{"formula": "SrNi3Ga2", "sg": "P6/mmm", "xc": "anisotropic Eliashberg theory in r2SCAN", "anisotropic Migdal–Eliashberg critical temperature Tc (r²SCAN, SOC-corrected where applicable) [K]": 0.0}
{"formula": "MgSc₂Si₂", "sg": "P4/mbm", "xc": "anisotropic Eliashberg theory in r2SCAN", "anisotropic Migdal–Eliashberg critical temperature Tc (r²SCAN, SOC-corrected where applicable) [K]": 0.0}